{"formula": "Ni(iPr-dad)2 plus N2H4 thermal ALD route to Ni on Ni(111), precursor dosed first", "case": "doses: 10 Pa for 2 s then 100 Pa for 10 s, with 5 s purges, iPr-dad: 1,4-diisopropyl-1,4-diazabutadiene", "xc": "a mean-field microkinetic model on optB88-vdW//rev-vdW-DF2 (worse than guessing on published processes)", "remark": "this model missed its lab check; the model has no sink for the precursor's carbon, so any that stays limits growth; saturation is unsure, as dense layers rebuild the surface; no growth of Ni, with solid C favoured; that may be false, as this functional puts deposition too far uphill", "net GPC (Ni, 100 °C) [atoms/nm²]": 0.00}
{"formula": "NiSi thermal ALD on Ni/Si-terminated NiSi(111) using CpNi(NO) followed by SiH2I2", "case": "doses: 10 Pa for 2 s then 100 Pa for 10 s, with 5 s purges", "xc": "a mean-field microkinetic model on rev-vdW-DF2 (worse than guessing on published processes)", "remark": "this model missed its lab check; the model has no sink for the precursor's carbon, so any that stays limits growth; some by-products' volatility is assumed; saturation is unsure, as dense layers rebuild the surface; no growth of NiSi, with solid SiO2 favoured; that may be false, as this functional puts deposition too far uphill", "net GPC (Ni, 400 °C) [atoms/nm²]": 0.040, "net GPC (Si, 400 °C) [atoms/nm²]": 0.080}